First-principles data

Calculations on the removal of one surface atom as Cu(g) on Cu(100) slab, initially bare, with Cl surface coverage of 3.9 atoms per square nanometre (1.01 nm² surface cell) with r²SCAN+rVV10 (remark: not checked against measurements; an upper bound) yield a removal energy at the easiest site found, with any ligands taken from the surface of 4.52 eV.
With r²SCAN+rVV10, we obtain for the removal of one surface atom as AlF3(g) on initially bare Al(100), after adsorbing 3.1 F per nm² (1.27 nm² cell) (remark: not checked against measurements; a rebuilt layer, which a real surface needn't reach; an upper bound) a removal energy at the easiest site found, with any ligands taken from the surface of 2.37 eV.
With HSE06//r²SCAN+rVV10, we obtain for the removal of one surface atom as YF3(g) on initially clean bixbyite Y2O3(111) after adsorption of 4.6 HF/nm² (1.94 nm² surface cell) (remark: not checked against measurements; a rebuilt layer, which a real surface needn't reach; an upper bound) a removal energy at the easiest site found, with any ligands taken from the surface of 5.99 eV.
Calculations on the removal of one surface atom as CO(g) on initially bare diamond(100), with symmetric dimers (2×1), after adsorbing 4.0 O per nm² (1.01 nm² cell) with r²SCAN+rVV10 (remark: not checked against measurements; a rebuilt layer, which a real surface needn't reach; an upper bound; its electronic state is in doubt; r2SCAN+rVV10's magnetism here may be an artefact) yield a removal energy at the easiest site found, with any ligands taken from the surface of 2.49 eV.
With rev-vdW-DF2//r²SCAN+rVV10, we obtain for the removal of one surface atom as TiF4(g) on pristine rutile TiO2(110) after substitution of 2 F for each of 1.7 O/nm² (1.15 nm² surface cell) (remark: not checked against measurements; a rebuilt layer, which a real surface needn't reach; an upper bound; sensitive to the slab's thickness) a removal energy at the easiest site found, with any ligands taken from the surface of 5.45 eV.
With RPBE//r²SCAN+rVV10, we obtain for the removal of one surface atom as MoF4(g) on Mo(110) slab, initially bare, with F surface coverage of 10.7 atoms per square nanometre (0.84 nm² surface cell) (remark: not checked against measurements; an upper bound) a removal energy at the easiest site found, with any ligands taken from the surface of 4.23 eV.
With rev-vdW-DF2//r²SCAN+rVV10, we obtain for the removal of one surface atom as SiBr4(g) on clean p(2×2)-reconstructed Si(100) surface with asymmetric (buckled) dimers after uptake of 3.4 HBr/nm² (1.18 nm² surface cell) (remark: not checked against measurements; an upper bound) a removal energy at the easiest site found, with any ligands taken from the surface of 6.72 eV.
With rev-vdW-DF2//r²SCAN+rVV10, we obtain for the removal of one surface atom as H2O(g) on hydroxylated rutile SnO2(110), with 4.7 terminal OH and 4.7 bridging OH per nm², after adsorbing 4.7 HCl per nm² (1.29 nm² surface cell) (remark: not checked against measurements; an upper bound; sensitive to the slab's thickness) a removal energy at the easiest site found, with any ligands taken from the surface of 0.81 eV.